Calculated properties

Q: What does LDA give for indium incorporated on the tin sublattice in TlSnCl3 (thallium tin trichloride) [R3c] (1 out of 6) (remark: doubtful: the moment doesn't fit the electron count, so bands are partly filled on this k-mesh)?
A: The net magnetic moment of the simulation cell (spin only) is 0.556 μB and the largest on-site spin moment is 0.258 μB.

Task: estimate the GGA-PBEsol result for carbon incorporated on the arsenic sublattice in As2Cu3Fr3 [R-3m] (1 out of 8).
Answer: net magnetic moment of the simulation cell (spin only) 1 μB and largest on-site spin moment 0.200 μB

Task: estimate the HSE result for neutral antisite phosphorus on the gallium sublattice (site 4 of 4) in ordered In0.25Ga0.75P0.875As0.125 [Cm] (32 atoms/cell).
Answer: net magnetic moment of the simulation cell (spin only) 0.000 μB and largest on-site spin moment 0.000 μB

Task: estimate the r²SCAN result for Al8Fe3NiZr6 [P-1] (distant dopant pair) (remark: not the ground state; doubtful: two programs disagree under PBEsol).
Answer: net magnetic moment of the simulation cell (spin only) 7.843 μB and largest on-site spin moment 2.830 μB

Task: estimate the TASK result for germanium incorporated on the bismuth sublattice in Bi2O4Zn [C2/m] (1 out of 8).
Answer: net magnetic moment of the simulation cell (spin only) 1 μB and largest on-site spin moment 0.404 μB

Task: estimate the r²SCAN result for N substituting for O (site 2 of 7) in BaCoP2O7 [P-1] (3.57% N).
Answer: net magnetic moment of the simulation cell (spin only) 13 μB and largest on-site spin moment 2.779 μB

Q: What does GGA-PBEsol give for Ru substituting for Cu in delafossite CuInO2 [R-3m] (1 in 7)?
A: The net magnetic moment of the simulation cell (spin only) is 3.074 μB and the largest on-site spin moment is 1.595 μB.

Task: estimate the r²SCAN+D4 result for a neutral vacant phosphorus site (site 1 of 2) in ordered InP0.4Sb0.6 [Cm] (40 atoms/cell) (remark: doubtful).
Answer: net magnetic moment of the simulation cell (spin only) 0.303 μB and largest on-site spin moment 0.022 μB

Q: What does LDA give for potassium incorporated on the strontium sublattice (site 3 of 3) in O9Sc4Sr3 [R3] (1 out of 6) (remark: doubtful: the moment doesn't fit the electron count, so bands are partly filled on this k-mesh)?
A: The net magnetic moment of the simulation cell (spin only) is 0.882 μB and the largest on-site spin moment is 0.210 μB.

Q: What does HSE give for bismuth incorporated on the sulfur sublattice (4-fold site) in AgAlS2 (silver aluminum sulfide) [P3m1] (dopant: Bi, 12.5%) (remark: doubtful)?
A: The net magnetic moment of the simulation cell (spin only) is 0.000 μB and the largest on-site spin moment is 0.000 μB.

Task: estimate the LDA+U result for a neutral magnesium interstitial in Cr4MgMnSe8 [F-43m] (28 atoms/cell).
Answer: net magnetic moment of the simulation cell (spin only) 36 μB and largest on-site spin moment 4.403 μB

Q: What does GGA-PBEsol give for a neutral As interstitial in Ga3AlP2As2 [Amm2] (32-atom cell) (remark: doubtful: the moment doesn't fit the electron count, so bands are partly filled on this k-mesh)?
A: The net magnetic moment of the simulation cell (spin only) is 0.778 μB and the largest on-site spin moment is 0.130 μB.

Task: estimate the MVS result for neutral antisite gallium on the tellurium sublattice in AlGaMgSe3Te [P1] (35 atoms/cell).
Answer: net magnetic moment of the simulation cell (spin only) 0.995 μB and largest on-site spin moment 0.211 μB

Task: estimate the r²SCAN+rVV10 result for sulfur incorporated on the nitrogen sublattice in C4CoHgN4Se4 [P1] (1 out of 8).
Answer: net magnetic moment of the simulation cell (spin only) 5 μB and largest on-site spin moment 2.476 μB

Q: What does r²SCAN+D3(BJ)-ATM give for silicon incorporated on the oxygen sublattice in rhombohedral perovskite potassium niobate (1 out of 21)?
A: The net magnetic moment of the simulation cell (spin only) is 2 μB and the largest on-site spin moment is 0.724 μB.

Q: What does LDA give for Hg substituting for In in InGaAlN3 [Cc] (1 in 6)?
A: The net magnetic moment of the simulation cell (spin only) is 0.984 μB and the largest on-site spin moment is 0.437 μB.

Task: estimate the LDA+U result for cesium incorporated on the rubidium sublattice in perovskite O3RbU (1 out of 8).
Answer: net magnetic moment of the simulation cell (spin only) 8 μB and largest on-site spin moment 0.856 μB

Q: What does r²SCAN+rVV10 give for Al substituting for Sn in Hf2SnSSe5 [P3m1] (1 in 4) (remark: doubtful: the moment doesn't fit the electron count, so bands are partly filled on this k-mesh)?
A: The net magnetic moment of the simulation cell (spin only) is 0.685 μB and the largest on-site spin moment is 0.070 μB.

Q: What does HSE give for chlorine incorporated on the oxygen sublattice (site 2 of 4) in alpha-copper(II) orthovanadate (1 out of 16) (remark: doubtful)?
A: The net magnetic moment of the simulation cell (spin only) is 2.999 μB and the largest on-site spin moment is 0.715 μB.

Task: estimate the r²SCAN result for a neutral vacant aluminum site (site 4 of 5) in Al5N6Sc [P3m1] (48 atoms/cell).
Answer: net magnetic moment of the simulation cell (spin only) 3 μB and largest on-site spin moment 0.612 μB

Task: estimate the GGA-PBEsol result for Ga substituting for V in scheelite-type ScVO4 [I41/a] (1 in 8).
Answer: net magnetic moment of the simulation cell (spin only) 2 μB and largest on-site spin moment 0.252 μB

Q: What does optB88-vdW give for phosphorus incorporated on the selenium sublattice (site 2 of 3) in Ba2GeSe4 [P2_1/m] (1 out of 16)?
A: The net magnetic moment of the simulation cell (spin only) is 1 μB and the largest on-site spin moment is 0.716 μB.

Q: What does SOGGA give for nitrogen incorporated on the sulfur sublattice in ordered RbCuS0.5Te0.5 [Amm2] (1 out of 6)?
A: The net magnetic moment of the simulation cell (spin only) is 0.999 μB and the largest on-site spin moment is 0.396 μB.

Q: What does GGA-PBEsol give for phosphorus incorporated on the nitrogen sublattice in As3H4MnNS6 [R3] (1 out of 4)?
A: The net magnetic moment of the simulation cell (spin only) is 20 μB and the largest on-site spin moment is 4.180 μB.

Task: estimate the AM05 result for a neutral vacant hydrogen site in ferroelectric RDP (rubidium dihydrogen phosphate) (32 atoms/cell).
Answer: net magnetic moment of the simulation cell (spin only) 1 μB and largest on-site spin moment 0.410 μB

Q: What does r²SCAN+D3(BJ) give for indium incorporated on the germanium sublattice in cristobalite-type germanium dioxide [P4_12_12] (1 out of 8)?
A: The net magnetic moment of the simulation cell (spin only) is 1 μB and the largest on-site spin moment is 0.445 μB.

Task: estimate the r²SCAN result for iron incorporated on the tantalum sublattice in Ba2LaO6Ta [R-3] (1 out of 4).
Answer: net magnetic moment of the simulation cell (spin only) 3 μB and largest on-site spin moment 2.612 μB

Task: estimate the LDA result for carbon incorporated on the nitrogen sublattice in CaN2Sn [I-42d] (1 out of 16).
Answer: net magnetic moment of the simulation cell (spin only) 1 μB and largest on-site spin moment 0.698 μB

Q: What does r²SCAN give for Pd substituting for Zn in ZnMoO4 [P2/c] (1 in 4)?
A: The net magnetic moment of the simulation cell (spin only) is 2 μB and the largest on-site spin moment is 1.245 μB.

Q: What does rMS-RPBEl give for silver incorporated on the silicon sublattice in wadsleyite (magnesium orthosilicate) (1 out of 8)?
A: The net magnetic moment of the simulation cell (spin only) is 3 μB and the largest on-site spin moment is 0.755 μB.

Task: estimate the LDA result for a neutral vacant fluorine site in AlFO4Se [P-1] (28 atoms/cell).
Answer: net magnetic moment of the simulation cell (spin only) 1 μB

Task: estimate the r²SCAN+D3(BJ) result for a neutral vacant sulfur site (site 1 of 6) in HfPtS6Zr [P3m1] (36 atoms/cell) (remark: doubtful: the moment doesn't fit the electron count, so bands are partly filled on this k-mesh).
Answer: net magnetic moment of the simulation cell (spin only) 1.129 μB and largest on-site spin moment 0.110 μB